Computed values

ZrMoS4, sheet, +3.6% biaxial strain in its plane | PBEsol | ionization potential (IP): 6.28 eV
SnGeS2Se2, sheet | PBE | ionization potential (IP): 5.87 eV
ZrPI, sheet, +1% biaxial strain in its plane | PBEsol (remark: doubtful) | ionization potential (IP): 6.47 eV
BiScSe2Te, freestanding sheet | PBEsol (remark: doubtful) | ionization potential (IP): 5.32 eV
Bi2Sb4Te9, freestanding sheet | HSEsol | ionization potential (IP): 5.35 eV
Ge2CO2, sheet, -3% biaxial strain in its plane | PBE0@PBE | ionization potential (IP): 8.75 eV
InSbSe2Te, freestanding sheet | PBE (remark: doubtful) | ionization potential (IP): 5.61 eV
Hf2ZrS6, freestanding sheet, under an in-plane biaxial strain of +1% | rev-vdW-DF2 | ionization potential (IP): 6.63 eV